Calculations on Na5PO4Te [P4/nmm, #129] with BEEF-vdW yield a volume of 19.5 Å^3/atom. With WC, we obtain for tetragonal Rh2CoSb a volume of 14.4 Å^3/atom.